According to r2SCAN, an In atom (bonded to 6 O; 3.62 Å from the defect) at interstitial H (charge -1; as H on metal; nearest metals Zn at 1.7 Å, Ga at 1.7 Å, Ga at 3.1 Å, In at 3.4 Å and In at 3.4 Å) in a-InGaZnO4 (remark: such values missed their lab check, which had only other elements; a learned potential made the glass; usually not the lowest form at this charge; includes a lasting rearrangement of the glass) has a ¹¹⁵In C_Q of 199 MHz and a η_Q of 0.81.